| Formula | Symmetry | System | Functional | Magnetic moment of Ga (at the transition state) [μB] | Relaxation volume (at the transition state) [Å³] | Shortest Ga-Ti distance (at the transition state) [Å] | Shortest Ga-Al distance (at the transition state) [Å] |
|---|---|---|---|---|---|---|---|
| AlTi2N | P63/mmc, no. 194 | Ga diffusion via vacancies, substitutional on the Al site, paired with V_Al | DFT (r2SCAN) | 0 | 1.4 | 2.80 | 2.96 |